Computed values

Calculations on the gas-phase abstraction Co(EtCp)2 + CH3 → Co(cyclo[C(CHCH3)CHCHCHCH])(EtCp) + CH4 with PBE0-D3(BJ)//ωB97X-D3(BJ) (remark: the same calculation in ωB97M-V missed its lab check on transition metals' reaction enthalpies) yield a 298 K reaction enthalpy of -85.1 kJ mol⁻¹.
With PBE0-D3(BJ)//ωB97X-D3(BJ), we obtain for the vapor-phase conversion of Pt(CH3)2(CO)2 and NH2 into Pt(CH2)(CH3)(CO)2 and NH3 by an abstraction mechanism (remark: the same calculation in ωB97M-V missed its lab check on transition metals' reaction enthalpies) a 298 K reaction enthalpy of -40.5 kJ mol⁻¹.
With PW6B95-D3(BJ)//ωB97X-D3(BJ), we obtain for the gas-phase protolysis In(CH3)I2 + HI → InI3 + CH4 a 298 K reaction enthalpy of -148.5 kJ mol⁻¹.
Calculations on the O-transfer channel of the gas-phase IrH(CO)3 + N2O reaction leading to IrH(O)(CO)3 + N2 with r2SCAN-D4//ωB97X-D3(BJ) (remark: the same calculation in ωB97M-V missed its lab check on transition metals' reaction enthalpies; a species has a lower, rearranged form) yield a 298 K reaction enthalpy of -48.5 kJ mol⁻¹.
Calculations on the protonolysis reaction GeCl3OCH3(g) + CH3OH(g) → GeCl2(OCH3)2(g) + HCl(g) with r2SCAN-D4//ωB97X-D3(BJ) yield a 298 K reaction enthalpy of 17.7 kJ mol⁻¹.
With ωB97M-V//ωB97X-D3(BJ), we obtain for the gas-phase oxygen transfer Rh(hfac)(CO)2 + N2O → RhO(hfac)(CO)2 + N2 (hfac: hexafluoroacetylacetonate) (remark: this method missed its lab check on transition metals' reaction enthalpies; a species has a lower, rearranged form) a 298 K reaction enthalpy of 68.4 kJ mol⁻¹, a Gibbs free energy change for the reaction at 100 °C and 1 bar of 55.6 kJ mol⁻¹, a Gibbs free energy change for the reaction at 200 °C and 1 bar of 52.6 kJ mol⁻¹, a Gibbs free energy change for the reaction at 300 °C and 1 bar of 49.5 kJ mol⁻¹ and a Gibbs free energy change for the reaction at 400 °C and 1 bar of 46.4 kJ mol⁻¹.
With PBE0-D3(BJ)//ωB97X-D3(BJ), we obtain for the gas-phase ligand exchange WBr5 + Al(CH3)3 → W(CH3)Br4 + Al(CH3)2Br (remark: not checked against measurements; strong spin-orbit coupling is left out) a 298 K reaction enthalpy of -70.3 kJ mol⁻¹.
With CCSD(T)//ωB97X-D3(BJ), we obtain for the protonolysis reaction ScCl3(g) + CH3CH2OH(g) → Sc(CH3CH2O)Cl2(g) + HCl(g) (remark: the same calculation in ωB97M-V missed its lab check on transition metals' reaction enthalpies) a 298 K reaction enthalpy of 5.7 kJ mol⁻¹.
Calculations on the gas-phase abstraction SiH(N(CH3)2)3 + Br → SiH(N(CH2)(CH3))(N(CH3)2)2 + HBr with r2SCAN-D4//ωB97X-D3(BJ) yield a 298 K reaction enthalpy of -3.1 kJ mol⁻¹.
With PBE0-D3(BJ)//ωB97X-D3(BJ), we obtain for the formation of PtH(CH3)2(OH)(CO)2 from Pt(CH3)2(CO)2 and H2O by gas-phase oxidative addition (remark: the same calculation in ωB97M-V missed its lab check on transition metals' reaction enthalpies; the path may end in a higher isomer of the product) a 298 K reaction enthalpy of 142.3 kJ mol⁻¹.
Calculations on the gas-phase reaction Rh(Me-amd)(CO)2 + NH2 → Rh(CH3NC(CH2)NCH3)(CO)2 + NH3 (Me-amd: N,N'-dimethylacetamidinate) with PW6B95-D3(BJ)//ωB97X-D3(BJ) (remark: the same calculation in ωB97M-V missed its lab check on transition metals' reaction enthalpies) yield a 298 K reaction enthalpy of -47.9 kJ mol⁻¹.
With r2SCAN-D4//ωB97X-D3(BJ), we obtain for the gas-phase oxidative addition Ru(CH3)Cp(CO) + CH3CH2I → Ru(C2H5)(CH3)CpI(CO) (remark: the same calculation in ωB97M-V missed its lab check on transition metals' reaction enthalpies) a 298 K reaction enthalpy of -108.5 kJ mol⁻¹.
Calculations on the formation of RhH(NH2)2(CO)3 from RhH(CO)3 and N2H4 by gas-phase oxidative addition with ωB97M-V//ωB97X-D3(BJ) (remark: this method missed its lab check on transition metals' reaction enthalpies) yield a 298 K reaction enthalpy of -1.4 kJ mol⁻¹, a Gibbs free energy change for the reaction at 100 °C and 1 bar of 55.3 kJ mol⁻¹, a Gibbs free energy change for the reaction at 200 °C and 1 bar of 70.6 kJ mol⁻¹, a Gibbs free energy change for the reaction at 300 °C and 1 bar of 85.6 kJ mol⁻¹ and a Gibbs free energy change for the reaction at 400 °C and 1 bar of 100.4 kJ mol⁻¹.
Calculations on the protonolysis reaction W(OH)Cl4(g) + H2O(g) → W(OH)2Cl3(g) + HCl(g) with PBE0-D3(BJ)//ωB97X-D3(BJ) (remark: the same calculation in ωB97M-V missed its lab check on transition metals' reaction enthalpies; strong spin-orbit coupling is left out) yield a 298 K reaction enthalpy of -2.6 kJ mol⁻¹.
Calculations on the gas-phase ligand exchange Ti(CH3)Cl3 + SiH3N(CH3)2 → Ti(N(CH3)2)(CH3)Cl2 + SiH3Cl with CCSD(T)//ωB97X-D3(BJ) (remark: not checked against measurements) yield a 298 K reaction enthalpy of 0.3 kJ mol⁻¹.
Calculations on the gas-phase ligand exchange TaBr5 + GeH4 → TaHBr4 + GeH3Br with ωB97M-V//ωB97X-D3(BJ) (remark: not checked against measurements) yield a 298 K reaction enthalpy of 34.1 kJ mol⁻¹, a Gibbs free energy change for the reaction at 100 °C and 1 bar of 22.9 kJ mol⁻¹, a Gibbs free energy change for the reaction at 200 °C and 1 bar of 19.7 kJ mol⁻¹, a Gibbs free energy change for the reaction at 300 °C and 1 bar of 16.4 kJ mol⁻¹ and a Gibbs free energy change for the reaction at 400 °C and 1 bar of 13.2 kJ mol⁻¹.